First-principles data

Formula  Symmetry  System  Functional  Result
HfTiO4  C2/m  neutral O vacancy (site 2 of 4), 36-atom cell, from the pure elements  MACE-MPA-0 (machine-learned potential)  E_form 5.36 eV
InAlN2  Pmn21  neutral antisite Al on the In sublattice, 32-atom cell, from the pure elements  SevenNet-l3i5 (machine-learned potential)  E_form -2.96 eV
SrBaH4  P4/mmm  neutral antisite Sr on the Ba sublattice, 24-atom cell  PBE  average displacement of first-nearest-neighbor atoms away from the defect site -0.086 Å; maximum displacement of a host atom from its unrelaxed position 0.087 Å
RuCo  P-3m1  -  PBEsol  magnetization M 0.72 μB/atom